{"compound": "GaAs", "space_group": "F-43m", "system": "interstitial Cu at the Ga core of the Lomer edge dislocation, Burgers vector 1/2⟨110⟩, line along ⟨110⟩, glide plane (001), core structure: 5/7 ring, one defect per 16.0 Å of line", "method": "r2SCAN", "remark": "the crystal between the cell's cores is strongly sheared", "d_min(Cu–X) in bulk, X = any neighboring atom, charge state +1 [angstrom]": 2.50, "Löwdin atomic charge on Cu in the bulk (q = +1) [e]": 0.84}